Simulation summary

When magnesioferrite (Fe2MgO4) is calculated with r2SCAN+U, the average Bader charge of Mg is 1.75 e, the average Bader charge of Fe is 1.92 e and the average Bader charge of O is -1.40 e.